We ran DD-r2SCAN on the complex formed by a substitutional O impurity at the N site and a substitutional Si impurity at the Al site in AlN (in its lowest form at each charge) (remark: the pair may not be bound; not checked against measurements) and found that its P_min (q = +2, E_F at VBM), lowest principal value of the elastic dipole tensor P_ij (P > 0 for expansion) is -11.1 eV, its intermediate principal value of the elastic dipole tensor (positive = expansive) for charge state +2, Fermi level at the VBM is -11.1 eV and its P_max(q = +2, E_F = E_VBM), largest eigenvalue of the elastic dipole tensor (positive = expansion) is 7.5 eV. We ran r²SCAN on an In atom (bonded to 5 O and 1 H; to 6 O without the defect; 2.06 Å from the defect) at an O vacancy holding one H (charge +1; as H on metal; the missing O was bonded to 3 In; nearest metals In at 1.8 Å, In at 2.2 Å, In at 2.3 Å, In at 3.2 Å and In at 3.6 Å) in amorphous In-Ga-Zn-O (In:Ga:Zn = 10:1:1) (remark: such values missed their lab check, which had only other elements; a learned potential made the glass) and found that its ¹¹⁵In quadrupole coupling C_Q (eQV_zz/h) is -152 MHz and its EFG asymmetry parameter η is 0.32. We ran r²SCAN on Pt diffusion via vacancies in ZrN in Fm-3m (on N's site, paired with a vacancy of N) (remark: not checked against measurements) and found that its impurity–vacancy binding energy (positive if attractive) is 0.03 eV. When 3C-SiC:P (F-43m, [P] = 1.8×10²¹ cm⁻³, 3.7% of Si sites) (periodic array of neutral dopants, at the undoped r2SCAN lattice, no spin-orbit coupling) is calculated with HSE06 on r2SCAN geometries (remark: not checked against measurements), the E_F − E_C (rigid-band approximation, undoped host at the same electron concentration) is 0.728 eV and the Fermi-level DOS of the undoped crystal in the rigid-band approximation (RBA) at the same electron density n is 4.2e+21 per eV per cm³. When the reaction CuI* + BH2* → Cu* + BH2I* on Cu(111) is calculated with harmonic transition-state theory on r2SCAN+rVV10//rev-vdW-DF2 (remark: the same calculation in rev-vdW-DF2 missed its lab check on barriers; no saddle was found on the path; a reactant or product has no intact minimum), the base-10 logarithm of the per-site forward rate constant in s⁻¹ at 200 °C and unit coverages is 9.3, the base-10 logarithm of the per-site forward rate constant in s⁻¹ at 300 °C and unit coverages is 10.0 and the base-10 logarithm of the per-site forward rate constant in s⁻¹ at 400 °C and unit coverages is 10.5. We ran PBE0-D3(BJ)//ωB97X-D3(BJ) on the gas-phase dissociative electron attachment e⁻ + BCl2I → BCl2 + I⁻ (remark: not checked against measurements) and found that its thermodynamic threshold energy at 0 K is 0.44 eV. When VOCl3/α-cristobalite SiO2(101), single-silanol density 4.9 nm⁻² (coverage 0.61 per nm², intact) is calculated with r2SCAN+rVV10, the surface distortion energy is 0.16 eV, the molecular deformation energy on adsorption is 0.55 eV, the interaction energy between the deformed adsorbate and the deformed surface is -1.24 eV, the nonlocal dispersion contribution to the adsorption energy is -0.30 eV, the ΔE_ZPE on adsorption is 0.02 eV and the highest harmonic ν̃ of the adsorbate is 1081 cm-1. We ran r2SCAN+rVV10 on Y-substituted Pbca Hf0.5Zr0.5O2 (antipolar orthorhombic), Y/(all cations) = 6.25%, compensating O vacancy site fraction = 1.56% (clamped to the polar phase's (111) plane at 0% biaxial strain, in its own lowest orientation, one quasi-random Hf15Zr15Y2O63 cell) and found that its cell volume per cation is 33.67 Å^3 and its mean in-plane stress (tensile positive) is 0.4 GPa.